{"compound": "BaAuInGe2", "space_group": "I-4m2", "method": "r²SCAN", "bulk resistivity × MFP, c direction [10⁻¹⁶ Ω m²]": 39.27}